| Compound | Symmetry | Case | Functional | Remark | Result |
|---|---|---|---|---|---|
| amorphous In-Zn oxide (In:Zn = 1:2) | - | Zn atom (bonded to 4 O; 3.92 Å from the defect) at interstitial H (charge +1; as a hydroxyl; nearest metals In at 2.5 Å, In at 2.5 Å, In at 2.6 Å, In at 2.7 Å and In at 3.5 Å) | r²SCAN | such values missed their lab check; a learned potential made the glass; includes a lasting rearrangement of the glass | quadrupole coupling C_Q of ⁶⁷Zn -24.6 MHz; field-gradient asymmetry η 0.29 |
| non-crystalline HfO<sub>2</sub> carrying 6.7 fluorine atoms per nm² of surface | - | N atom (bonded to 2 C and Hf; one of 2 alike) of intact adsorbed Hf(NMe2)4, surface coverage 0.84 nm⁻² | r2SCAN ΔSCF on r2SCAN+rVV10 geometries | not checked against measurements; one small patch, and a learned potential made the glass; the surface is metastable, as it has a lower form | core-level N 1s binding-energy shift (relative to N bonded to 2 C and Hf in gaseous Hf(NMe2)4) 0.79 eV; initial-state part of the N 1s shift (relative to N bonded to 2 C and Hf in gaseous Hf(NMe2)4) 1.63 eV; final-state (screening) part of the N 1s shift (relative to N bonded to 2 C and Hf in gaseous Hf(NMe2)4) -0.84 eV |
| wz-GaN:Zn,Hf with 16.7% Zn and 16.7% Hf as percentages of all cation sites | - | (0001) thin film, -2% epitaxial strain, one Ga<sub>32</sub>Zn<sub>8</sub>Hf<sub>8</sub>N<sub>48</sub> SQS supercell, lowest unconstrained path found for ferroelectric switching of 48 f.u. | HSE06 on r2SCAN+rVV10 geometries | - | theoretical band gap (at the transition state) 2.65 eV |
| wurtzite GaN | #186 | As-B pair (AsN–BGa), charge +4, C1 symmetry, local vibrational mode: the 3rd highest of 5 found about its light atoms, mostly of atoms other than the defect's B | r²SCAN | further local modes may be missing; may lie within the host's longitudinal optical band | harmonic wavenumber 755 cm-1; harmonic wavenumber (¹⁰B in place of ¹¹B at the defect's B) 757 cm-1 |
| amorphous ternary oxide containing indium and zinc in a mole ratio of 1 to 5 | - | O atom (bonded to 4 Zn; 2.98 Å from the defect) at interstitial H (charge +1; as a hydroxyl; nearest metals Zn at 2.3 Å, Zn at 2.4 Å, Zn at 2.5 Å, Zn at 2.6 Å and Zn at 3.1 Å) | r²SCAN | not checked against measurements; a learned potential made the glass; without the cell's charged background, about 0.2 eV higher per unit of positive charge; with the core hole its sign may differ | initial-state O 1s binding-energy shift (relative to its element's mean in the defect-free film) 0.10 eV; initial-state O 1s binding-energy shift (relative to the same atom without the defect) 0.00 eV |
| diamond cubic Si | - | C-Na pair (C<sub>Si</sub>–Na<sub>i</sub>), spin magnetic moments of 0 and 1 μB in charge states +1 and 0, respectively | HISS | one charge is never the lowest (negative U); the pair isn't bound at some charges; such values missed their lab check | vertical photoionization energy (electron release from charge 0) 1.32 eV; vertical emission energy if radiative (hole capture at charge 0) 0.10 eV |
| gas-phase silylation MoO2(acac)2 + SiHCl3 → MoO2(SiCl3)(acac) + Hacac | - | Hacac: acetylacetone (enol), acac: acetylacetonate | PW6B95-D3(BJ)//ωB97X-D3(BJ) | not checked against measurements; a far lower saddle may exist | activation enthalpy at 298 K (from separated reactants, singlet path) 190.0 kJ/mol |
| MoCl adsorbed on the Si-terminated Mo<sub>3</sub>Si(110) surface pre-covered by 5.9 O nm⁻² | - | simulation cell of 1.35 nm² in the surface plane | rev-vdW-DF2 | - | shortest bond from adsorbate Mo to surface Si 2.41 Å; shortest bond from adsorbate Mo to surface Mo 2.73 Å; Mo-Cl bond length within the adsorbate 2.27 Å |